Relaxed structures from a DFT study of these cases:
- MoO2Cl2 adsorbed on a full inhibitor layer of butanethiol (bound by BuSH → C4H9S* + ½ H2; 6.5 per nm²) on bare NiAl(110)
- the reaction MoO2Cl2 → MoO2Cl* + Cl* at a full inhibitor layer of butanethiol (bound by BuSH → C4H9S* + ½ H2; 6.5 per nm²) on bare NiAl(110)
- the reaction [C4H9S]* + MoO2Cl2 → Cl* + [C4H9S]MoO2Cl at a full inhibitor layer of butanethiol (bound by BuSH → C4H9S* + ½ H2; 6.5 per nm²) on bare NiAl(110)
- the reaction MoO2Cl2 → MoOCl2* + O* at a full inhibitor layer of butanethiol (bound by BuSH → C4H9S* + ½ H2; 6.5 per nm²) on bare NiAl(110)
- MoO2Cl2 adsorbed on a full inhibitor layer of butanethiol (bound by BuSH → C4H9S* + ½ H2; 6.5 per nm²), less one molecule per cell, on bare NiAl(110)
- the reaction [C4H9S]* + MoO2Cl2 → Cl* + [C4H9S]MoO2Cl at a full inhibitor layer of butanethiol (bound by BuSH → C4H9S* + ½ H2; 6.5 per nm²), less one molecule per cell, on bare NiAl(110)
- the reaction MoO2Cl2 → MoOCl2* + O* at a full inhibitor layer of butanethiol (bound by BuSH → C4H9S* + ½ H2; 6.5 per nm²), less one molecule per cell, on bare NiAl(110)
- the reaction MoO2Cl2 → MoO2Cl2* (between the inhibitors) at a full inhibitor layer of butanethiol (bound by BuSH → C4H9S* + ½ H2; 6.5 per nm²), less one molecule per cell, on bare NiAl(110)

They can include metastable forms and reference structures, such as a clean host or a free molecule. Learned potentials proposed many of the starting structures, and made any amorphous part.

A slab (Al32C24Cl2H54MoNi32O2S6), relaxed in r2SCAN+rVV10 with the first 32 atoms held:
153
Lattice="11.4299 0 0 -5.7149 8.0822 0 0 0 32.5" pbc="T T F"
Al 1.429 0 6
Al 4.286 0 6
Al 7.144 0 6
Al 10.001 0 6
Ni 0 2.021 6
Ni 2.857 2.021 6
Ni 5.715 2.021 6
Ni 8.572 2.021 6
Al -1.429 4.041 6
Al 1.429 4.041 6
Al 4.286 4.041 6
Al 7.144 4.041 6
Ni -2.857 6.062 6
Ni 0 6.062 6
Ni 2.857 6.062 6
Ni 5.715 6.062 6
Ni 0 0 8.021
Ni 2.857 0 8.021
Ni 5.715 0 8.021
Ni 8.572 0 8.021
Al -1.429 2.021 8.021
Al 1.429 2.021 8.021
Al 4.286 2.021 8.021
Al 7.144 2.021 8.021
Ni -2.857 4.041 8.021
Ni 0 4.041 8.021
Ni 2.858 4.041 8.021
Ni 5.715 4.041 8.021
Al -4.286 6.062 8.021
Al -1.429 6.062 8.021
Al 1.429 6.062 8.021
Al 4.286 6.062 8.021
Al 1.438 0.023 10.04
Al 7.147 0.016 9.972
Al 9.974 0.046 10.01
Al 1.451 4.018 10.029
Al -1.42 4.063 10.039
Al 4.29 4.058 9.973
Al 7.117 4.087 10.01
Al -1.408 8.059 10.028
Ni 0.001 2.038 10.101
Ni 2.913 2.006 10.115
Ni 5.706 2.017 10.087
Ni 8.534 2.061 10.063
Ni 0.054 6.047 10.114
Ni -2.858 6.079 10.101
Ni 2.849 6.058 10.086
Ni 5.677 6.103 10.066
Ni 0.094 7.976 11.949
Ni 11.373 0.035 11.96
Ni 2.955 3.939 11.953
Ni 0.063 4.005 11.999
Ni 5.63 4.028 11.954
Ni 8.515 4.077 11.961
Ni -2.791 8.045 12.001
Ni 2.769 8.072 11.952
Al 4.373 1.937 12.147
Al 1.447 1.993 12.112
Al 9.93 2.075 12.052
Al 7.152 2.162 12.072
Al -1.413 6.032 12.114
Al 1.515 5.978 12.144
Al 7.073 6.116 12.055
Al 4.292 6.203 12.076
S 7.163 0.457 13.698
S 4.321 4.496 13.705
S -0.038 1.213 13.86
S -2.909 5.253 13.866
S 3.326 0.964 14.003
S 0.459 5.008 13.999
H -4.663 7.416 14.847
H 1.995 3.341 14.86
H -1.842 3.363 14.858
H -0.848 7.378 14.853
H 5.619 2.977 15.008
H 2.761 7.006 14.968
C -2.633 4.025 15.221
C -5.45 8.079 15.216
H 7.877 3.442 15.303
C 4.867 3.713 15.298
C 1.187 3.927 15.302
H 5.063 7.493 15.318
C 2.018 7.745 15.273
C -1.651 7.966 15.301
H 0.377 3.239 15.544
H 3.985 3.18 15.65
H 1.14 7.215 15.639
H -2.458 7.277 15.551
H 9.158 1.13 15.952
H 6.28 5.181 16.001
C 8.277 0.601 16.327
H 5.406 1.227 16.305
H 1.563 1.299 16.294
H -1.345 5.312 16.332
H 2.521 5.266 16.321
C 5.384 4.663 16.356
C 4.511 0.644 16.534
C 0.669 0.703 16.494
C -2.246 4.719 16.511
C 1.619 4.69 16.538
H 7.533 1.363 16.581
H 4.638 5.434 16.567
H -0.115 1.408 16.789
H 3.74 1.365 16.825
H -3.031 5.423 16.803
H 0.847 5.417 16.81
H -1.25 3.007 17.318
H -4.029 7.088 17.3
H 3.636 7.091 17.28
H 6.428 3.102 17.4
H -0.194 7.051 17.434
H 2.609 3.023 17.477
C -1.997 3.737 17.647
C 5.677 3.865 17.631
C -4.778 7.813 17.632
C 2.904 7.853 17.567
C 1.865 3.782 17.74
C -0.929 7.81 17.723
H 8.522 3.166 17.842
H 5.747 7.236 17.834
H 4.776 3.311 17.912
H 2.012 7.302 17.878
H 0.948 3.231 17.969
H -1.839 7.258 17.974
H 10.05 1.112 18.509
H 7.062 5.229 18.599
H 6.202 1.036 18.726
C 9.149 0.551 18.756
H 2.337 0.955 18.751
C 6.145 4.685 18.823
H -0.603 4.956 18.781
H 3.254 5.087 18.777
C 1.413 0.398 18.915
C 5.29 0.479 18.947
C -1.528 4.398 18.936
C 2.327 4.544 18.973
H 8.41 1.265 19.125
H 5.394 5.418 19.126
H 0.671 1.097 19.306
H 4.553 1.203 19.304
H -2.273 5.096 19.321
H 1.584 5.278 19.296
H 3.679 7.954 19.574
H -1.345 3.654 19.715
H 6.341 4.035 19.677
H -4.11 7.739 19.694
H 2.507 3.871 19.813
H -0.201 7.881 19.771
O 7.096 2.275 21.125
O 1.818 7.656 21.575
Mo 7.86 1.139 22.124
Cl 10.104 1.515 22.116
Cl 7.141 1.377 24.255

A slab (Al32C24Cl2H54MoNi32O2S6), relaxed in r2SCAN+rVV10 with the first 32 atoms held:
153
Lattice="11.4299 0 0 -5.7149 8.0822 0 0 0 32.5" pbc="T T F"
Al 1.429 0 6
Al 4.286 0 6
Al 7.144 0 6
Al 10.001 0 6
Ni 0 2.021 6
Ni 2.857 2.021 6
Ni 5.715 2.021 6
Ni 8.572 2.021 6
Al -1.429 4.041 6
Al 1.429 4.041 6
Al 4.286 4.041 6
Al 7.144 4.041 6
Ni -2.857 6.062 6
Ni 0 6.062 6
Ni 2.857 6.062 6
Ni 5.715 6.062 6
Ni 0 0 8.021
Ni 2.857 0 8.021
Ni 5.715 0 8.021
Ni 8.572 0 8.021
Al -1.429 2.021 8.021
Al 1.429 2.021 8.021
Al 4.286 2.021 8.021
Al 7.144 2.021 8.021
Ni -2.857 4.041 8.021
Ni 0 4.041 8.021
Ni 2.858 4.041 8.021
Ni 5.715 4.041 8.021
Al -4.286 6.062 8.021
Al -1.429 6.062 8.021
Al 1.429 6.062 8.021
Al 4.286 6.062 8.021
Al 1.441 0.038 10.04
Al 7.146 0.035 9.967
Al 9.969 0.071 10.02
Al 1.447 4.038 10.018
Al -1.416 4.079 10.041
Al 4.288 4.076 9.964
Al 7.113 4.112 10.019
Al -1.409 8.079 10.018
Ni 2.914 2.023 10.106
Ni 5.719 2.044 10.09
Ni 0.005 2.059 10.097
Ni 8.519 2.087 10.069
Ni -2.851 6.1 10.097
Ni 0.057 6.064 10.108
Ni 2.86 6.085 10.092
Ni 5.662 6.128 10.067
Ni 8.453 0.023 11.95
Ni 2.928 3.95 11.914
Ni 5.596 4.064 11.943
Ni 0.07 7.994 11.916
Ni -0.048 0.07 11.96
Al 9.934 2.099 12.044
Ni 0.086 4.029 12.006
Ni -2.907 4.109 11.961
Al 7.076 6.14 12.042
Ni -2.772 8.07 12.004
Al 1.455 2.009 12.115
Al 4.385 1.969 12.135
Al 7.154 2.197 12.114
Al -1.403 6.05 12.116
Al 1.527 6.011 12.139
Al 4.298 6.241 12.11
S 7.131 0.54 13.74
S 4.26 4.58 13.724
S -0.018 1.24 13.867
S -2.876 5.277 13.868
S 3.316 1.046 13.993
S 0.46 5.086 13.997
H -1.682 3.479 14.886
H -4.54 7.524 14.886
H 6.235 4.799 15.036
H 9.097 0.783 15.068
H 5.627 3.127 15.051
H 2.081 3.626 15.068
H 2.79 7.188 15.081
H -0.778 7.663 15.056
C 8.216 0.154 15.203
H 8.006 3.333 15.161
C -2.578 4.025 15.19
C 5.348 4.177 15.175
H 5.148 7.377 15.158
C -5.437 8.069 15.189
C 3.997 0.037 15.373
C 1.141 4.083 15.383
H 0.413 3.284 15.527
H -2.446 7.319 15.513
C 7.53 0.412 16.526
C 0.426 0.663 16.535
H 1.321 1.291 16.529
C 4.668 4.445 16.497
C -2.428 4.701 16.537
H -1.531 5.325 16.531
H 4.323 5.484 16.525
C 4.129 0.87 16.636
H 5.004 1.519 16.56
H 7.184 1.451 16.561
H 3.783 3.814 16.589
C 1.273 4.922 16.643
H 2.149 5.57 16.567
H 0.929 7.863 16.608
H -0.416 1.346 16.69
H 3.267 1.539 16.729
H -3.268 5.387 16.691
H 0.412 5.593 16.729
H 6.503 4.806 17.537
H 9.364 0.753 17.579
H 8.193 3.043 17.627
H -1.493 3.064 17.564
H 5.949 3.151 17.638
H -4.354 7.102 17.552
H 5.332 7.092 17.633
C 8.466 0.146 17.702
C -2.371 3.706 17.688
C 5.611 4.192 17.668
H 3.082 7.185 17.665
C -5.227 7.75 17.685
H -0.646 7.416 17.835
C 4.216 0.018 17.9
H 2.212 3.401 17.866
C 1.352 4.08 17.916
H 0.472 3.433 17.971
H -2.384 7.461 17.963
C 0.542 0.345 19.046
C 4.994 4.488 19.024
C 7.851 0.434 19.064
H 1.406 1.007 19.124
H 5.223 1.486 19.144
C -2.338 4.382 19.05
H -1.485 5.059 19.134
H 4.671 5.529 19.101
C 4.327 0.865 19.158
H -0.351 0.955 19.215
H 7.566 1.485 19.157
H 4.121 3.862 19.213
C 1.44 4.932 19.173
H -3.243 4.974 19.213
H 2.345 5.54 19.185
H 0.587 5.612 19.242
H 1.244 7.914 19.235
H 3.468 1.533 19.255
H 5.707 4.307 19.829
H 8.556 0.21 19.867
H -2.267 3.655 19.861
H -5.11 7.701 19.858
H 4.365 0.253 20.061
H 1.448 4.317 20.074
O 3.771 4.974 21.892
Cl 2.171 2.144 21.954
Cl 5.832 2.452 22.134
Mo 3.872 3.477 22.669
O 3.773 3.702 24.331

A slab (Al32C24Cl2H54MoNi32O2S6), relaxed in r2SCAN+rVV10 with the first 32 atoms held:
153
Lattice="11.4299 0 0 -5.7149 8.0822 0 0 0 32.5" pbc="T T F"
Al 1.429 0 6
Al 4.286 0 6
Al 7.144 0 6
Al 10.001 0 6
Ni 0 2.021 6
Ni 2.857 2.021 6
Ni 5.715 2.021 6
Ni 8.572 2.021 6
Al -1.429 4.041 6
Al 1.429 4.041 6
Al 4.286 4.041 6
Al 7.144 4.041 6
Ni -2.857 6.062 6
Ni 0 6.062 6
Ni 2.857 6.062 6
Ni 5.715 6.062 6
Ni 0 0 8.021
Ni 2.857 0 8.021
Ni 5.715 0 8.021
Ni 8.572 0 8.021
Al -1.429 2.021 8.021
Al 1.429 2.021 8.021
Al 4.286 2.021 8.021
Al 7.144 2.021 8.021
Ni -2.857 4.041 8.021
Ni 0 4.041 8.021
Ni 2.858 4.041 8.021
Ni 5.715 4.041 8.021
Al -4.286 6.062 8.021
Al -1.429 6.062 8.021
Al 1.429 6.062 8.021
Al 4.286 6.062 8.021
Al 1.414 0.014 10.009
Al 4.31 0.025 10.029
Al 7.166 0.043 10.025
Al 9.993 0.042 9.979
Ni 2.823 2.023 10.032
Al 4.304 4.039 9.971
Al -1.418 4.1 10.033
Al 1.409 4.063 9.996
Ni -0.036 2.035 10.095
Ni 5.778 2.06 10.074
Ni 8.573 2.081 10.132
Al 7.139 4.089 10.051
Ni -2.849 6.105 10.09
Ni 0.047 6.101 10.117
Ni 2.872 6.085 10.074
Ni 5.654 6.075 10.09
Ni 2.885 4.02 11.819
Ni 2.933 8.031 11.937
Ni 5.686 8.04 11.924
Ni 2.829 0.027 11.953
Ni 5.784 0.009 11.996
Al 4.293 1.988 11.972
Ni 5.608 3.979 12.014
Ni -2.851 4.112 11.992
Ni 0.058 4.076 11.983
Al 7.111 6.086 12.049
Al 1.383 2.066 12.066
Al -1.446 2.195 12.123
Al -1.385 6.154 12.096
Al 7.148 2.114 12.202
Al 4.263 6.041 12.159
Al 1.477 6.083 12.161
S 10.033 0.423 13.629
S 2.504 1.182 13.866
S -2.806 5.433 13.852
S 6.69 0.596 13.963
S 5.206 4.93 14.005
Cl 0.696 5.004 14.097
H 3.579 3.394 14.985
H -4.448 7.496 14.954
H 4.936 1.854 15.102
H 7.947 3.524 15.103
H -1.715 3.733 15.126
C 1.537 0.43 15.249
C 3.948 4.388 15.244
H 3.107 5.075 15.169
H 3.052 7.269 15.214
H 4.789 0.101 15.282
C 5.486 0.939 15.317
H 0.639 1.042 15.309
C -2.673 4.245 15.252
C 3.992 7.812 15.322
H 4.809 7.106 15.474
H 8.78 1.409 16.274
C 9.621 0.738 16.445
C 2.321 0.479 16.542
H -0.917 1.368 16.478
H -2.558 7.864 16.49
C 6.222 1.008 16.642
H 6.86 1.897 16.641
C 4.576 4.447 16.625
C -2.792 4.974 16.574
H -3.75 5.505 16.595
H 6.881 0.14 16.73
H 2.751 1.478 16.659
H 5.338 3.665 16.725
H 5.112 5.396 16.742
H -2 5.726 16.66
H 8.087 3.144 17.545
H 2.792 5.115 17.625
H 4.558 1.828 17.744
H 3 3.383 17.653
C 3.546 4.329 17.744
H -4.682 7.241 17.654
C 1.457 0.164 17.757
H 0.614 0.857 17.768
H -1.688 3.631 17.84
C -2.711 4.012 17.753
H 4.521 7.293 17.823
H 2.795 7.535 17.78
C 3.751 8.069 17.772
H 4.763 0.096 17.907
C 5.305 1.041 17.859
O 0.419 6.182 18.57
C 9.575 0.873 19.003
H -0.902 1.404 19.027
H 8.789 1.624 19.031
H 7.228 4.946 19.013
C 2.196 0.279 19.083
C 4.198 4.424 19.115
C -3.151 4.646 19.061
C 6.056 1.248 19.164
H 2.6 1.286 19.213
H 6.564 2.215 19.188
H 4.995 3.687 19.219
H -2.689 7.657 19.157
H 6.818 0.481 19.305
H 4.638 5.413 19.273
H -2.563 5.533 19.293
H 1.521 0.077 19.918
H 9.496 0.277 19.914
H 8.395 3.956 19.9
H 3.477 4.251 19.914
H 5.376 1.209 20.02
S 0.591 3.447 20.075
Mo 0.444 5.739 20.214
O -0.966 6.196 21.044
Cl 2.271 6.498 21.366
H 2.561 1.891 21.543
H 0.06 1.907 21.796
C 0.649 2.828 21.804
H 2.642 3.5 22.239
C 2.076 2.564 22.255
H 0.142 3.541 22.457
H 4.007 0.901 23.354
C 2.136 1.948 23.65
H 1.525 1.039 23.67
C 3.566 1.615 24.052
H 4.189 2.511 24.053
H 1.691 2.637 24.374
H 3.609 1.176 25.05

A slab (Al32C24Cl2H54MoNi32O2S6), relaxed in r2SCAN+rVV10 with the first 32 atoms held:
153
Lattice="11.4299 0 0 -5.7149 8.0822 0 0 0 32.5" pbc="T T F"
Al 1.429 0 6
Al 4.286 0 6
Al 7.144 0 6
Al 10.001 0 6
Ni 0 2.021 6
Ni 2.857 2.021 6
Ni 5.715 2.021 6
Ni 8.572 2.021 6
Al -1.429 4.041 6
Al 1.429 4.041 6
Al 4.286 4.041 6
Al 7.144 4.041 6
Ni -2.857 6.062 6
Ni 0 6.062 6
Ni 2.857 6.062 6
Ni 5.715 6.062 6
Ni 0 0 8.021
Ni 2.857 0 8.021
Ni 5.715 0 8.021
Ni 8.572 0 8.021
Al -1.429 2.021 8.021
Al 1.429 2.021 8.021
Al 4.286 2.021 8.021
Al 7.144 2.021 8.021
Ni -2.857 4.041 8.021
Ni 0 4.041 8.021
Ni 2.858 4.041 8.021
Ni 5.715 4.041 8.021
Al -4.286 6.062 8.021
Al -1.429 6.062 8.021
Al 1.429 6.062 8.021
Al 4.286 6.062 8.021
Al 1.412 0.017 9.999
Al 4.316 0.029 10.028
Al 9.991 0.042 9.978
Ni 2.832 2.025 10.031
Al 4.309 4.04 9.977
Al -1.423 4.102 10.034
Al 1.41 4.067 9.984
Al 7.136 4.089 10.045
Al 7.17 0.043 10.051
Ni -0.041 2.041 10.085
Ni 5.774 2.057 10.089
Ni 8.567 2.08 10.134
Ni -2.842 6.108 10.09
Ni 0.042 6.102 10.123
Ni 2.878 6.084 10.068
Ni 5.653 6.079 10.079
Ni 2.879 4.016 11.809
Ni 2.826 0.026 11.929
Ni 5.688 8.037 11.917
Ni 5.759 0.017 12.019
Al 4.29 2.001 12.003
Ni 5.624 3.987 12.02
Ni -2.875 4.098 11.996
Ni 0.07 4.064 11.964
Al 7.116 6.096 12.027
Ni 2.979 8.03 11.966
Al 1.37 2.045 12.05
Al -1.447 2.195 12.112
Al -1.389 6.15 12.109
Al 1.486 6.101 12.136
Al 7.159 2.099 12.202
Al 4.283 6.023 12.164
S 10.105 0.468 13.666
S 2.628 1.226 13.818
S -2.747 5.368 13.85
S 6.662 0.68 14.001
S 5.263 4.945 14.035
Cl 0.706 4.967 14.044
H 3.473 3.508 14.847
H -1.59 3.569 14.912
H 3.042 5.202 14.885
H -4.576 7.856 15.002
H 4.815 1.909 15.054
C 3.838 4.5 15.116
H 3.048 7.329 15.214
C 2.08 0.255 15.28
C -2.313 4.299 15.284
C 5.781 1.537 15.388
H -2.884 7.559 15.417
C 3.982 7.876 15.352
H 8.193 3.777 15.549
H 6.411 2.398 15.628
H 4.792 7.175 15.557
H -1.003 5.811 16.054
H 8.744 1.522 16.197
H 1.215 1.935 16.288
C 9.558 0.833 16.443
C -1.755 5.115 16.436
H -0.896 8.001 16.443
C 1.973 1.166 16.481
H -0.96 1.433 16.517
C 5.657 0.609 16.59
H 2.92 1.7 16.604
C 4.209 4.599 16.582
H 0.838 8.063 16.655
H 4.785 5.51 16.772
H 4.867 3.775 16.865
H -2.554 5.707 16.895
H -0.309 3.643 17.005
H 2.352 3.722 17.244
H 2.332 5.463 17.163
C -1.119 4.208 17.483
C 2.955 4.609 17.453
H 2.646 7.631 17.688
H -5.012 7.965 17.656
C 9.274 0.146 17.783
C 1.648 0.424 17.773
H -1.858 3.477 17.815
C 5.493 1.374 17.901
H 4.568 1.958 17.874
H 6.303 2.106 17.981
H 4.36 7.513 18.001
H -3.302 7.742 17.959
H 0.204 5.672 18.379
C -0.579 4.971 18.68
H 8.344 1.845 18.772
H 0.882 2.199 18.754
C 3.277 4.678 18.936
Cl 6.967 4.734 18.936
C 9.133 1.111 18.951
C 1.573 1.376 18.959
C 5.482 0.483 19.134
H 10.063 1.654 19.131
H -1.087 7.885 19.132
H 2.553 1.812 19.17
H 3.891 3.828 19.244
H -1.366 5.546 19.171
H 3.841 5.585 19.17
H 0.676 7.96 19.189
H -0.153 4.294 19.426
H 2.367 4.674 19.54
H 8.887 0.579 19.87
H 1.238 0.873 19.866
H 5.425 1.076 20.05
H 2.524 6.711 20.942
O -2.893 6.839 20.909
Mo 7.221 5.77 20.966
H 0.061 6.274 21.263
S 5.351 7.056 21.385
H 4.208 4.919 21.487
H 1.767 4.511 21.872
C 2.737 6.427 21.977
C 4.14 5.844 22.062
O 7.36 4.632 22.211
C 0.269 6.005 22.301
C 1.676 5.438 22.451
H -0.489 5.285 22.613
H 2.686 7.346 22.57
H 0.14 6.906 22.904
H 4.435 5.634 23.091
H 1.865 5.167 23.494

A slab (Al32C24H54Ni32S6), relaxed in r2SCAN+rVV10 with the first 32 atoms held:
148
Lattice="11.4299 0 0 -5.7149 8.0822 0 0 0 27.5" pbc="T T F"
Al 1.429 0 6
Al 4.286 0 6
Al 7.144 0 6
Al 10.001 0 6
Ni 0 2.021 6
Ni 2.857 2.021 6
Ni 5.715 2.021 6
Ni 8.572 2.021 6
Al -1.429 4.041 6
Al 1.429 4.041 6
Al 4.286 4.041 6
Al 7.144 4.041 6
Ni -2.857 6.062 6
Ni 0 6.062 6
Ni 2.857 6.062 6
Ni 5.715 6.062 6
Ni 0 0 8.021
Ni 2.857 0 8.021
Ni 5.715 0 8.021
Ni 8.572 0 8.021
Al -1.429 2.021 8.021
Al 1.429 2.021 8.021
Al 4.286 2.021 8.021
Al 7.144 2.021 8.021
Ni -2.857 4.041 8.021
Ni 0 4.041 8.021
Ni 2.858 4.041 8.021
Ni 5.715 4.041 8.021
Al -4.286 6.062 8.021
Al -1.429 6.062 8.021
Al 1.429 6.062 8.021
Al 4.286 6.062 8.021
Al 1.422 0 9.999
Al 4.321 0.03 10.046
Al 9.992 0.037 9.986
Ni 2.827 2.018 10.05
Al 4.29 4.038 9.996
Al -1.438 4.079 10.016
Al 1.429 4.062 9.959
Ni 2.869 6.09 10.042
Al 7.153 0.033 10.054
Ni -0.009 2.02 10.062
Ni 5.761 2.064 10.099
Ni 8.56 2.065 10.145
Al 7.142 4.083 10.06
Ni -2.805 6.102 10.098
Ni 0.016 6.096 10.065
Ni 5.647 6.068 10.074
Ni 2.814 4.023 11.848
Ni 0.08 4.075 11.868
Ni 5.712 8.028 11.917
Ni -2.888 8.063 11.935
Al 4.277 1.991 12.033
Ni 5.605 3.986 12.026
Ni -2.83 4.082 12.03
Al 7.13 6.062 11.998
Ni 2.946 8.026 11.951
Ni 5.773 0 12.053
Al 1.37 2.081 12.115
Al -1.412 2.172 12.098
Al 1.456 6.039 12.101
Al 7.157 2.112 12.209
Al 4.246 6.038 12.152
Al -1.346 6.123 12.181
S 10.093 0.435 13.633
S 2.651 1.137 13.815
S 6.683 0.712 14.016
S 5.139 4.95 14.006
S -2.473 5.165 13.96
H -0.684 3.668 14.584
H 3.415 3.453 14.872
H 2.893 5.131 14.876
H -4.501 7.708 14.971
H 4.85 1.957 15.066
C -1.466 4.186 15.148
C 3.729 4.468 15.118
H 3.158 7.252 15.233
C 2.135 0.134 15.266
C 4.053 7.865 15.348
C 5.817 1.589 15.403
H -2.809 7.457 15.404
H 4.911 7.223 15.549
H 6.455 2.445 15.645
H -2.17 3.46 15.557
H -0.08 5.67 15.88
H 8.715 1.462 16.192
H 1.171 1.755 16.281
C -0.915 5.062 16.255
C 9.575 0.826 16.424
H -0.788 7.979 16.412
C 1.984 1.042 16.463
H -0.981 1.48 16.489
C 5.691 0.659 16.601
H 2.895 1.638 16.565
C 4.169 4.612 16.561
H -1.704 5.738 16.598
H 6.634 0.115 16.735
H 4.681 5.566 16.71
H 4.932 3.868 16.797
H 0.399 3.624 17.179
H 2.264 5.288 17.289
H 2.488 3.56 17.395
C -0.49 4.204 17.443
C 3.002 4.514 17.532
H -1.3 3.497 17.642
S 7.515 4.476 17.622
H -4.859 7.717 17.63
H 2.774 7.532 17.673
C 9.344 0.128 17.768
C 1.74 0.268 17.75
H 4.418 1.93 17.791
C 5.386 1.43 17.884
H -3.151 7.646 17.909
H 6.128 2.23 17.979
H 4.49 7.574 17.998
H 0.48 5.815 18.541
H 8.286 1.792 18.667
C -0.252 5.02 18.702
H 0.795 1.925 18.786
C 9.099 1.104 18.91
C 1.583 1.186 18.954
C 3.439 4.645 18.985
H -1.19 5.485 19.016
C 5.381 0.556 19.127
H 9.987 1.708 19.11
H -1.095 7.857 19.066
H 2.507 1.735 19.156
H 3.941 5.599 19.162
H 6.347 0.065 19.268
H 4.144 3.854 19.251
C 7.226 4.359 19.406
H 0.108 4.396 19.525
H 6.162 6.221 19.505
H 6.385 3.678 19.592
H 2.587 4.58 19.664
H 8.845 0.573 19.83
H 1.327 0.621 19.851
H 8.101 3.894 19.88
H 5.181 1.15 20.022
H -3.597 6.327 20.019
C 6.938 5.696 20.075
C 6.491 5.554 21.526
H 5.589 4.932 21.56
H 5.442 7.448 21.637
H 7.255 5.013 22.094
C 6.211 6.898 22.186
H -4.32 7.519 22.204
H 5.868 6.781 23.215

A slab (Al32C24Cl2H54MoNi32O2S6), relaxed in r2SCAN+rVV10 with the first 32 atoms held:
153
Lattice="11.4299 0 0 -5.7149 8.0822 0 0 0 32.5" pbc="T T F"
Al 1.429 0 6
Al 4.286 0 6
Al 7.144 0 6
Al 10.001 0 6
Ni 0 2.021 6
Ni 2.857 2.021 6
Ni 5.715 2.021 6
Ni 8.572 2.021 6
Al -1.429 4.041 6
Al 1.429 4.041 6
Al 4.286 4.041 6
Al 7.144 4.041 6
Ni -2.857 6.062 6
Ni 0 6.062 6
Ni 2.857 6.062 6
Ni 5.715 6.062 6
Ni 0 0 8.021
Ni 2.857 0 8.021
Ni 5.715 0 8.021
Ni 8.572 0 8.021
Al -1.429 2.021 8.021
Al 1.429 2.021 8.021
Al 4.286 2.021 8.021
Al 7.144 2.021 8.021
Ni -2.857 4.041 8.021
Ni 0 4.041 8.021
Ni 2.858 4.041 8.021
Ni 5.715 4.041 8.021
Al -4.286 6.062 8.021
Al -1.429 6.062 8.021
Al 1.429 6.062 8.021
Al 4.286 6.062 8.021
Al 4.288 0.026 9.952
Al 7.131 0.029 9.987
Ni 2.873 2.049 10.035
Al -1.397 4.029 10.024
Al 1.372 4.025 9.988
Al 4.297 4.095 10.018
Ni 0.005 6.04 10.021
Al 4.28 8.046 10.041
Al -4.27 8.079 9.99
Ni -0.037 1.983 10.114
Ni 8.595 2.016 10.144
Ni 5.713 2.066 10.078
Al 7.175 4.057 10.059
Ni -2.822 6.076 10.054
Ni 2.753 6.077 10.102
Ni 5.775 6.063 10.174
Ni 5.676 0.18 11.819
Ni 2.77 4.061 11.834
Ni 2.908 0.037 11.86
Ni -5.635 7.977 11.933
Al 1.478 1.969 12.034
Ni -2.723 3.854 11.962
Ni 0.056 3.896 12.045
Ni 5.702 4.057 12.007
Al -1.395 6.102 12.012
Ni 2.765 7.97 11.951
Al 4.283 2.149 12.109
Al 7.089 2.073 12.148
Al 4.208 6.059 12.122
Al 9.974 1.879 12.248
Al -4.173 6.057 12.293
Al 1.327 6.092 12.284
O -0.162 6.79 13.118
O -2.667 5.394 13.156
S 0.096 1.099 13.803
S 8.195 0.841 13.892
S 3.431 1.017 13.889
S 5.631 5.182 13.912
S 0.824 4.483 14.05
H 2.957 3.717 14.502
Mo -1.391 5.017 14.676
H 5.564 1.39 14.958
C 2.06 3.671 15.122
H 2.945 6.92 15.094
C 4.706 0.765 15.215
H 1.779 2.627 15.211
H -5.149 7.308 15.154
H 1.232 7.334 15.223
H -0.713 7.807 15.168
C -0.036 0.107 15.344
C 2.243 7.731 15.304
H 4.826 3.448 15.365
H 6.593 3.608 15.431
H 4.634 7.9 15.391
C 5.647 4.156 15.473
Cl -3.12 6.423 15.611
S -2.051 3.233 15.787
H 1.46 1.17 16.411
H 1.939 5.379 16.424
C 2.275 4.352 16.469
C 8.212 0.325 16.64
H 9.185 0.816 16.637
C 0.431 0.854 16.571
C 4.107 1.108 16.569
H 3.693 2.119 16.551
H 3.346 4.392 16.624
H 4.723 5.753 16.574
H -0.17 1.754 16.699
C 5.536 5.035 16.712
Cl -0.403 5.86 16.677
H 3.282 0.421 16.759
H 7.479 1.122 16.757
H 6.447 5.621 16.775
H -3.145 4.683 17.346
H 0.592 3.438 17.407
C 8.632 3.655 17.412
H 7.772 2.991 17.5
H 5.609 0.032 17.636
H 5.865 1.76 17.613
C 1.635 3.632 17.646
C 5.102 0.989 17.716
H 2.107 2.654 17.749
H 3.175 6.683 17.734
H -4.646 7.25 17.721
H 1.46 6.938 17.809
C 2.413 7.461 17.832
C -5.346 8.078 17.831
H 5.09 7.633 17.906
H 4.418 3.699 18.005
C 5.339 4.283 18.029
H 6.139 3.558 18.151
H -0.934 3.945 18.445
C -1.888 3.446 18.609
H 9.739 2.38 18.719
C 1.714 4.351 18.984
H 1.092 5.247 18.994
C 0.693 0.728 19.127
H 1.73 1.061 19.147
C 4.454 1.084 19.089
H -2.855 5.996 19.064
C 8.286 0.077 19.175
H 3.874 2.002 19.212
H 2.734 4.65 19.231
H 4.561 5.937 19.23
H 3.782 0.239 19.25
H 9.3 0.453 19.322
H 7.602 0.926 19.263
H 0.066 1.607 19.273
C 5.342 5.176 19.264
H 6.297 5.69 19.377
H 1.362 3.696 19.785
H 5.206 1.06 19.882
C -2.512 4.007 19.889
H 0.546 0.064 19.983
H 7.871 3.686 19.964
C -2.42 5.528 19.952
H -1.375 5.845 19.994
H 2.354 7.471 19.996
H 5.179 4.575 20.163
H -1.999 3.578 20.755
H -2.932 5.93 20.829
